First-principles data

NiSi in Pnma, Mn(Si) | RPBE (remark: not checked against measurements) | formation energy relative to that of Mn's most stable site (extreme Ni-rich limit, where a native defect costs no energy) 0.00 eV | formation energy relative to that of Mn's most stable site (extreme Si-rich limit, where a native defect costs no energy) 3.29 eV | formation energy relative to that of Mn's most stable site (chemical potentials midway between their two extremes) 1.41 eV
Al3Sc in Pm-3m, Mn(Al) | RPBE (remark: not checked against measurements) | formation energy relative to that of Mn's most stable site (extreme Al-rich limit, where a native defect costs no energy) 0.98 eV | formation energy relative to that of Mn's most stable site (extreme Sc-rich limit, where a native defect costs no energy) 0.00 eV | formation energy relative to that of Mn's most stable site (chemical potentials midway between their two extremes) 0.00 eV
CoSi in P213, Mn(Si) | PBEsol (remark: not checked against measurements) | formation energy relative to that of Mn's most stable site (extreme Co-rich limit, where a native defect costs no energy) 0.00 eV | formation energy relative to that of Mn's most stable site (extreme Si-rich limit, where a native defect costs no energy) 3.05 eV | formation energy relative to that of Mn's most stable site (chemical potentials midway between their two extremes) 1.01 eV
NiAl in Pm-3m, Mn(Ni) | RPBE (remark: not checked against measurements; it's magnetic in only some functionals) | formation energy relative to that of Mn's most stable site (extreme Ni-rich limit, where a native defect costs no energy) 1.22 eV | formation energy relative to that of Mn's most stable site (extreme Al-rich limit, where a native defect costs no energy) 0.00 eV | formation energy relative to that of Mn's most stable site (chemical potentials midway between their two extremes) 0.31 eV
TiSi2 in Fddd, Mn(Ti), lattice parameters ordered a < b < c | RPBE (remark: not checked against measurements; it's magnetic in only some functionals) | formation energy relative to that of Mn's most stable site (extreme Ti-rich limit, where a native defect costs no energy) 0.60 eV | formation energy relative to that of Mn's most stable site (extreme Si-rich limit, where a native defect costs no energy) 0.00 eV | formation energy relative to that of Mn's most stable site (chemical potentials midway between their two extremes) 0.00 eV